## anatase titania, -1.5% biaxial strain in the (001) plane
PBEsol results
strain energy: 4.507 meV per atom
mean in-plane stress (negative in compression): -4.075 GPa

## HfZrO4 [P-4m2]
LDA results
average electronic part of the relative permittivity: 5.279
zero-frequency electronic refractive index (directional average): 2.298
extraordinary minus ordinary refractive index: -0.130

## tetragonal Ag2GaAlS4 [I-4]
PET-OMAD-S (machine-learned potential) results
compression modulus: 70 GPa

## trigonal PbBrI [P3m1]
rev-vdW-DF2 results
atomic volume: 38.7 Å3/atom

## orthorhombic GeSiO4 [Cmmm]
PBEsol results
unit cell dimension a: 6.064 angstrom
unit-cell edge length b: 6.130 angstrom
c lattice constant: 2.782 angstrom
volumetric mass density: 5.290 g cm⁻³
average nearest-neighbor distance: 1.808 angstrom

## cubic MoAl12 [Im-3]
PET-OMat-S (machine-learned potential) results
heat of formation: -0.13 eV per atom

## CdIBr [P4/nmm], on the lattice of PbIBr
WC results
remark: doubtful
N(E) within ~0.2 eV of E_F: 0.186 states/eV per atom

## α-lead(II) fluoride [Pnma], +1% biaxial strain in the (010) plane
PBEsol results
strain energy: 0.736 meV per atom
mean in-plane stress (negative in compression): 0.726 GPa

## trigonal W2SSe3 [P3m1], -1.5% uniaxial strain along [1-100]
LDA results
remark: doubtful
CBM effective mass: 0.43 m0

## hexagonal InGaS2 [P-6m2], on the lattice of InGaSe2
MACE-MPA-0+D3(BJ) (machine-learned potential) results
lowest optical phonon frequency at Γ (imaginary shown as negative): 14.35 1/cm

## monoclinic Nb3AsP2 [Cm], Cm order with 50% unlike pairs
PBEsol results
heat of formation: -0.99 eV per atom

## trigonal AlBN2 [P3m1], -1% uniaxial strain along [11-20]
PBEsol results
hole effective mass (harmonic mean over directions): 0.836 m0
strain energy: 1.047 meV per atom
longitudinal stress in uniaxial tension (+) or compression (−): -3.612 GPa